According to r2SCAN molecular dynamics, one impact of a neutral 50 eV Ar atom on Cl:Si$_{0.5}$Ge$_{0.5}$(100)-2×1 with one terminal Cl on each of the two atoms of every dimer (at 55° polar incidence onto a 0 K slab, trajectory passing 1.64 Å from Cl 2.0 Å over the top and 1.44 Å from Cl 1.9 Å over the top, depths measured from the host's highest atom, positive downward, negative above) (remark: one trajectory, not a mean) has a depth coordinate of the projectile at time 26.8 fs of -3.23 Å, a depth coordinate of the projectile at time 31.2 fs of -3.03 Å, a depth coordinate of the projectile at time 38.9 fs of -2.76 Å, a depth coordinate of the projectile at time 46.4 fs of -2.70 Å, a depth coordinate of the projectile at time 63.3 fs of -2.87 Å and a depth coordinate of the projectile at time 81.2 fs of -3.41 Å.
At the r2SCAN molecular dynamics level, one impact of a neutral 25 eV Ar atom on α-cristobalite SiO$_{2}$ (101) with 4.9 Q3 silanols/nm², after 4.9 HCl/nm² was added (normal impact, aimed 0.1 Å from the top Si atom, perpendicular distances of the path 1.42 Å to Cl 2.3 Å above the top and 0.07 Å to H 0.8 Å above the top, slab temperature 0 K, depth zero at the host's highest atom, positive into the slab, negative above) (remark: one trajectory, not a mean) shows a depth coordinate of the projectile at time 33.9 fs of -2.48 Å, a depth coordinate of the projectile at time 41.4 fs of -1.96 Å, a depth coordinate of the projectile at time 87.5 fs of -0.69 Å, a depth coordinate of the projectile at time 161.7 fs of -0.13 Å, a depth coordinate of the projectile at time 304.7 fs of -1.75 Å and a depth coordinate of the projectile at time 443.7 fs of -3.66 Å.